DFT results

We ran PBEsol ΔSCF on r²SCAN+rVV10 geometries on a Si atom (bonded to 2 H and 2 N, and to Si of the surface) of intact adsorbed SiH2(NEt2)2 on clean (100) surface of silicon with p(2×2) ordering of buckled dimers (adsorbate coverage of 0.42 per nm²) (remark: its lab check passed, but had no case like this; partly dissociated, with a bond stretched by over 18%; at best metastable, as a reacted form is lower) and found that its core-level Si 2p3/2 binding energy (from the vacuum level of the adsorbate-free surface, calibrated to one measured line) is 105.34 eV and its core-level Si 2p3/2 binding-energy shift (relative to the substrate's own line) is 1.00 eV.